{"compound": "amorphous SiO2 with 4.1 OH per nm²", "system": "Si atom (in a molecule with no bond to the surface; bonded to 3 C and Cl) of intact adsorbed SiMe3Cl, coverage 0.69 per nm²", "method": "PBEsol ΔSCF on r²SCAN+rVV10 geometries", "remark": "its lab check passed, but had no case like this; one small patch, and a learned potential made the glass; the surface is metastable, as it has a lower form", "Si 2p3/2 binding energy (referenced to the vacuum level of the adsorbate-free surface, calibrated to one measured line) [eV]": 106.70, "binding energy offset of the silicon 2p3/2 photoemission peak from the substrate's own peak [eV]": -1.89}
{"compound": "F–Si(100)(2×1) with one Si–F bond per dimer atom", "system": "surface Si atom (bonded to 3 Si, and to C of the adsorbate; 1.5 Å below the adsorbate-free surface's top heavy atom) beside reacted AlMe3 (split into C2H6AlF (with F from the slab, on F) and CH3 (on Si)), coverage = 0.85/nm2", "method": "PBEsol ΔSCF on r²SCAN+rVV10 geometries", "remark": "its lab check passed, but had no case like this; other products may be lower", "Si 2p3/2 binding energy (referenced to the vacuum level of the adsorbate-free surface, calibrated to one measured line) [eV]": 105.75, "binding energy offset of the silicon 2p3/2 photoemission peak from the substrate's own peak [eV]": 0.12}